monoclinic Hf3ZrN (hafnium zirconium nitride) in No. 6
functional: r2SCAN meta-GGA
ΔEf: -0.8 eV atom⁻¹

rhombohedral AlSiTe in No. 166
functional: r²SCAN+D4
ΔEf: -0.3 eV atom⁻¹

Ag2HgSiTe2Se2 in C2
functional: HSE06 hybrid DFT
ΔEf: -0.3 eV atom⁻¹

Ag2HgO2 in P43212
functional: r2SCAN meta-GGA
ΔEf: -0.3 eV atom⁻¹

rhombohedral CuSiAsS in No. 160
functional: HSE06 hybrid DFT
ΔEf: -0.4 eV atom⁻¹

tetragonal Sc5Bi4Se (scandium bismuth selenide) in No. 139
functional: r²SCAN+rVV10
ΔEf: -1.0 eV atom⁻¹

tetragonal Nb2Ge (niobium germanide) in No. 140
functional: r2SCAN meta-GGA
ΔEf: -0.4 eV atom⁻¹

ilmenite-type SnZnO3 in No. 148
functional: rev-vdW-DF2
ΔEf: -1.6 eV atom⁻¹

cubic Pb2MnWO6 (lead manganese tungsten oxide) in No. 225
functional: r²SCAN+U
ΔEf: -1.8 eV atom⁻¹

orthorhombic Y3AsSe2 in No. 71
functional: r2SCAN meta-GGA
ΔEf: -2.0 eV atom⁻¹

hexagonal Sc2RuAl3 intermetallic in No. 194
functional: r2SCAN meta-GGA
ΔEf: -0.7 eV atom⁻¹

CePtGa4 in Cmcm
functional: r2SCAN meta-GGA
ΔEf: -0.7 eV atom⁻¹

monoclinic CaNiSn intermetallic in No. 14
functional: r2SCAN meta-GGA
ΔEf: -0.5 eV atom⁻¹

monoclinic In2HfS3 (indium hafnium sulfide) in No. 11
functional: HSEsol
ΔEf: -1.1 eV atom⁻¹

SrNb8O14 in Pbam
functional: r2SCAN meta-GGA
ΔEf: -2.8 eV atom⁻¹

monoclinic Na2TeO4 in No. 14
functional: r²SCAN+rVV10
ΔEf: -1.6 eV atom⁻¹
experimental value: Na2TeO4 (phase not stated): formation enthalpy = -313 kcal/mol (298 K)

tetragonal NbNi5Cu2 intermetallic in No. 139
functional: r2SCAN meta-GGA
ΔEf: -0.1 eV atom⁻¹

rhombohedral MgGaTiP3O12 in No. 161
functional: r²SCAN+U
ΔEf: -2.7 eV atom⁻¹

hexagonal ScRuGe (scandium ruthenium germanide) in No. 189
functional: r2SCAN meta-GGA
ΔEf: -0.8 eV atom⁻¹

rhombohedral CdMn2SnO6 (cadmium manganese tin oxide) in No. 146
functional: r2SCAN meta-GGA
ΔEf: -1.8 eV atom⁻¹

Ti3Ni4Al2 in P-3m1
functional: r2SCAN meta-GGA
ΔEf: -0.6 eV atom⁻¹

tetragonal Hf4TaN4 (hafnium tantalum nitride) in No. 87
functional: r²SCAN+rVV10
ΔEf: -1.7 eV atom⁻¹

rhombohedral Y2Ir3Si (yttrium iridium silicide) in No. 166
functional: r2SCAN meta-GGA
ΔEf: -1.0 eV atom⁻¹

LiInGe2O6 in Pbca
functional: r²SCAN+rVV10
ΔEf: -2.0 eV atom⁻¹

orthorhombic Dy5Sb2 (dysprosium antimonide) in No. 63
functional: r²SCAN+rVV10
ΔEf: -0.8 eV atom⁻¹

tetragonal Pr5Sn3 intermetallic in No. 140
functional: r2SCAN meta-GGA
ΔEf: -0.8 eV atom⁻¹

tetragonal Mn4RuGa5 intermetallic in No. 83
functional: r2SCAN meta-GGA
ΔEf: -0.2 eV atom⁻¹

cubic ordered In0.75Ga0.25P in No. 215
functional: r²SCAN+rVV10
ΔEf: 0.0 eV atom⁻¹

monoclinic Sr2Ti3O8 (strontium titanium oxide) in No. 12
functional: r²SCAN+U
ΔEf: -3.4 eV atom⁻¹

tetragonal Pt2AgGa intermetallic in No. 123
functional: r2SCAN meta-GGA
ΔEf: -0.4 eV atom⁻¹

orthorhombic CaPtZn2 intermetallic in No. 62
functional: r2SCAN meta-GGA
ΔEf: -0.7 eV atom⁻¹

tetragonal Sc2CoGe2 (scandium cobalt germanide) in No. 127
functional: r2SCAN meta-GGA
ΔEf: -0.7 eV atom⁻¹